Calculated properties

Task: estimate the HSE06 on r²SCAN geometries result for an O atom (bonded to 1 In and 3 Zn at 1.93 to 2.16 Å) in amorphous phase of InGaZnO₄ (270 K/ps quench) (quenched sample no. 1, free of defects) (remark: such values missed their lab check; a learned potential made the glass).
Answer: ¹⁷O quadrupole coupling C_Q (eQV_zz/h) -1.14 MHz